[DFT-PBEsol] SSb2Te2, V_Sb[0] defect (6-fold site) in a sheet, 35-atom cell, from the pure elements: E_form = 1.60 eV
[MACE-MPA-0 (machine-learned potential)] monoclinic LiNa2O6Rh3 (C2/m), V_Na[0] defect, 36-atom cell, from the pure elements: E_form = 1.83 eV
[DFT (LDA)] trigonal tellurium (P3_221), O_i[0] defect, under +1% of biaxial strain in the (0001) plane, 27-atom cell, from the pure elements (remark: doubtful: it includes the strain energy of another functional's geometry): E_form = -0.98 eV
[DFT (LDA)] tetragonal Ba2MoO6Ti (P4/mmm), V_O[0] defect (next to 1 Mo and 1 Ti), 30-atom cell, from the pure elements (remark: doubtful: it includes the strain energy of another functional's geometry): E_form = 6.16 eV
[SevenNet-l3i5 (machine-learned potential)] Sn2Si3C2Ge3 (P1), neutral Si vacancy (site 3 of 3), 30-atom cell, from the pure elements (remark: doubtful: it relaxed to a cell whose proportions differ from the given one's by over 8%): E_form = 0.11 eV
[MACE-MPA-0+D3(BJ) (machine-learned potential)] InGa3S4 (P3m1), neutral Ga vacancy (site 1 of 3), 32-atom cell, from the pure elements: E_form = 2.41 eV
[DFT-PBE] orthorhombic CN4Si2 (Aea2), N_C[0] defect, 28-atom cell, from the pure elements (remark: doubtful: it includes the strain energy of another functional's geometry): E_form = 2.88 eV
[DFT-PBE] Cu3Au-type HfIr3, V_Hf[0] defect, 32-atom cell, Hf-rich: E_form = 6.20 eV
[rev-vdW-DF2] monoclinic CdSeTeZn (Cm), Zn_Cd[0] defect (site 2 of 3), 24-atom cell, from the pure elements (remark: doubtful: it includes the strain energy of another functional's geometry): E_form = -0.13 eV
[DFT-PBE] baddeleyite-type hafnium(IV) oxide, Hf_i[0] defect, 24-atom cell, O-rich: E_form = 16.42 eV
[r²SCAN+D3(BJ)] AuAg2 (Cm), neutral Ag vacancy (site 2 of 8), 36-atom cell, Au-rich (remark: doubtful: it includes the strain energy of another functional's geometry): E_form = 0.79 eV
[DFT (LDA)] trigonal molybdenum mononitride (MoN) (P31c), V_N[0] defect (site 2 of 2), 48-atom cell, N-rich: E_form = 2.53 eV
[PET-OMat-S (machine-learned potential)] In2TeSe (P1), neutral Te vacancy (site 1 of 4), 32-atom cell, from the pure elements (remark: doubtful: it includes the strain energy of another functional's geometry): E_form = 1.20 eV
[SevenNet-l3i5 (machine-learned potential)] YLuF6 (P2/m), neutral Y vacancy, 32-atom cell, from the pure elements: E_form = 18.22 eV
[DFT-PBE] chalcopyrite silver gallium disulfide, V_Ga[0] defect, 32-atom cell, from the pure elements: E_form = 4.26 eV
[DFT-PBEsol] rhombohedral AlGaIn2O6 (R3), Ga_In[0] defect (site 1 of 2), 40-atom cell, from the pure elements (remark: doubtful: it includes the strain energy of another functional's geometry): E_form = -0.47 eV
[DFT-PBE] MgO (Pm-3n), neutral O vacancy, 24-atom cell, Mg-rich: E_form = 0.74 eV
[DFT (LDA)] monoclinic Al2N5Sc3 (C2/m), V_N[0] defect (site 1 of 3), 30-atom cell, from the pure elements (remark: doubtful: it includes the strain energy of another functional's geometry): E_form = 4.08 eV
[DFT-PBE] cubic HfW4Zr (F-43m), V_W[0] defect, 24-atom cell, from the pure elements: E_form = 4.07 eV
[SevenNet-0 (machine-learned potential)] rhombohedral C2SiTa (R3m), V_Ta[0] defect, 28-atom cell, from the pure elements: E_form = 4.78 eV
[SevenNet-l3i5 (machine-learned potential)] trigonal CGe2Si3 (P3m1), V_C[0] defect (4-fold site), 36-atom cell, from the pure elements: E_form = -2.34 eV
[DFT (r2SCAN)] hexagonal KMo3Se3 (P6_3/m), V_Mo[0] defect, 28-atom cell, from the pure elements (remark: doubtful): E_form = 2.31 eV
[PBE+D3(BJ)] trigonal As2C2Te (P-3m1), V_As[0] defect, 35-atom cell, from the pure elements (remark: doubtful): E_form = 2.80 eV
[PET-OMAD-S (machine-learned potential)] AuCu3-type YIn3 (Pm-3m), neutral In vacancy, 32-atom cell, In-rich: E_form = 1.00 eV